Calculated properties

Q: What does DFT-PBEsol give for Si substituting for Sb in SbTe2 [P-3m1] (1 in 9)?
A: The lattice parameter along the a axis is 4.288 angstrom, the length of lattice vector c is 5.664 angstrom, the average distance from the dopant site to its 6 nearest neighbors is 2.827 angstrom and the volumetric strain based on volume per atom is -1.986 %.

Q: What does DFT-PBE give for the Br_O defect (site 3 of 6) in MgZn₂O₃ [Cm] (site fraction 1/18)?
A: The lattice parameter along the a axis is 12.15 angstrom, the unit-cell parameter b is 3.347 angstrom, the length of lattice vector c is 7.869 angstrom, the average distance from the dopant site to its 4 nearest neighbors is 2.545 angstrom and the volumetric strain based on volume per atom is 4.884 %.

Task: estimate the DFT-PBEsol result for the F_O defect (6-fold site) in double perovskite strontium nickel tungstate [I4/m] (site fraction 1/18).
Answer: lattice parameter along the a axis 5.502 angstrom, length of lattice vector c 8.083 angstrom, average distance from the dopant site to its 2 nearest neighbors 2.188 angstrom and volumetric strain based on volume per atom 1.579 %

Task: estimate the DFT-PBE result for TaSiC₂ [P3m1].
Answer: lattice parameter along the a axis 3.217 angstrom and length of lattice vector c 5.551 angstrom

Q: What does DFT (r2SCAN) give for Cd₅MgS₅Se [P31m]?
A: The lattice parameter along the a axis is 7.214 angstrom, the length of lattice vector c is 6.783 angstrom, the density is 4.484 g/cm³, the avg. NN distance rNN is 2.516 angstrom and the shortest interatomic distance is 2.463 angstrom.

Task: estimate the DFT-PBE result for Ti7PtSi8 [Pm].
Answer: lattice parameter along the a axis 6.487 angstrom, unit-cell parameter b 3.688 angstrom and length of lattice vector c 9.967 angstrom

Task: estimate the DFT-PBE result for the Bi_Si defect (site 3 of 3) in 6H-carborundum [P6₃mc] (site fraction 1/24).
Answer: lattice parameter along the a axis 3.124 angstrom, length of lattice vector c 15.31 angstrom, average distance from the dopant site to its 4 nearest neighbors 2.159 angstrom and volumetric strain based on volume per atom 2.736 %

Q: What does DFT (r2SCAN) give for ordered In₀.₅Al₀.₅N [P3m1]?
A: The lattice parameter along the a axis is 3.313 angstrom and the length of lattice vector c is 16.33 angstrom.